According to GGA-PBE, the (010) surface plane of IrPdSi2 in Pmn2_1 (slab thickness = 10.8 Å) (remark: doubtful: it includes the strain energy of another functional's geometry) has an E_surf of 2.15 J/m2.
According to GGA-PBE, the (110) surface plane of TiMoSi4 in F222 (slab thickness = 8.1 Å) (remark: doubtful: it includes the strain energy of another functional's geometry) has an E_surf of 2.29 J/m2.
At the GGA-PBE level, the (100) surface plane of Pb4SnS5 in I4/mmm (slab thickness = 8.5 Å) shows an E_surf of 0.22 J/m2.
At the GGA-PBEsol level, the (010) surface plane of CrB-type HfNi (slab thickness = 4.9 Å) shows an E_surf of 1.88 J/m2.
According to GGA-PBE, the (11-20) surface plane of 1T-NiTe2 in P-3m1 (slab thickness = 5.8 Å) has an E_surf of 0.53 J/m2.
At the PET-OMat-S (machine-learned potential) level, the (010) surface plane of CoNiB in Ima2 (slab thickness = 4.9 Å) shows an E_surf of 2.81 J/m2.
According to GGA-PBEsol, the (110) surface plane of antifluorite K2PtCl6 (slab thickness = 10.3 Å) has an E_surf of 0.11 J/m2.
At the GGA-PBE level, the (100) surface plane of FeTeS in Pmn2_1 (slab thickness = 9.0 Å) (remark: doubtful: it includes the strain energy of another functional's geometry) shows an E_surf of 0.98 J/m2.
At the PET-OMat-S (machine-learned potential) level, the (001) surface plane of rocksalt HfN (slab thickness = 6.8 Å) shows an E_surf of 1.10 J/m2.
At the PBE+D3(BJ) level, the (10-10) surface plane of LuF3 in P-3m1 (slab thickness = 6.6 Å) shows an E_surf of 0.46 J/m2.
According to GGA-PBE, the (11-20) surface plane of YScInN3 in P3m1 (slab thickness = 6.7 Å) has an E_surf of 1.78 J/m2.
At the LDA level, the (0001) surface plane of α-Al2O3 (slab thickness = 4.3 Å) (remark: doubtful: it includes the strain energy of another functional's geometry) shows an E_surf of 2.29 J/m2. Experimentally, Al2O3 (R-3c) has a mean surface energy of 1 J/m² (from equilibrium with liquid nickel, sessile drop).
According to GGA-PBE, the (110) surface plane of TlAs in F-43m (slab thickness = 13.5 Å) has an E_surf of 0.30 J/m2.
At the GGA-PBE level, the (111) surface plane of LaB6 in Pm-3m (slab thickness = 7.2 Å) (remark: doubtful: it includes the strain energy of another functional's geometry) shows an E_surf of 1.59 J/m2.
According to LDA, the (111) surface plane of cuprite-type Ag2O (slab thickness = 10.9 Å) has an E_surf of 0.72 J/m2.
At the revTPSS level, the (010) surface plane of Al3As2Sb in Imm2 (slab thickness = 18.6 Å) (remark: doubtful: it includes the strain energy of another functional's geometry) shows an E_surf of 0.75 J/m2.
At the PBEsol+D3(BJ) level, the (010) surface plane of Mg3ZnO4 in C2/m (slab thickness = 7.5 Å) (remark: doubtful: it includes the strain energy of another functional's geometry) shows an E_surf of 2.88 J/m2.
According to PET-OMat-S (machine-learned potential), the (110) surface of Heusler MnNi2Sb in Fm-3m (8.3 Å film) has an E_surf of 0.91 J/m2.
At the GGA-PBEsol level, the (100) surface plane of ScCu2PS2 in I4/mmm (slab thickness = 5.5 Å) shows an E_surf of 0.72 J/m2.
According to PET-OMat-S (machine-learned potential), the (010) surface plane of BeZnSTe in Cm (slab thickness = 7.7 Å) has an E_surf of 0.22 J/m2.
At the GGA-PBEsol level, the (100) surface plane of D022-TiGa3 in I4/mmm (slab thickness = 9.5 Å) (remark: doubtful: it includes the strain energy of another functional's geometry) shows an E_surf of 1.71 J/m2.
At the GGA-PBE level, the (110) surface of chalcopyrite CuAlS2 in I-42d (5.6 Å film) (remark: doubtful: it includes the strain energy of another functional's geometry) shows an E_surf of 0.46 J/m2.
According to PBEsol+D3(BJ), the (110) surface plane of Nowotny–Juza LiCdAs (slab thickness = 8.9 Å) (remark: doubtful: it includes the strain energy of another functional's geometry) has an E_surf of 0.83 J/m2.
According to GGA-PBE, the (001) surface plane of Te in Pm-3m (slab thickness = 6.4 Å) has an E_surf of 0.22 J/m2.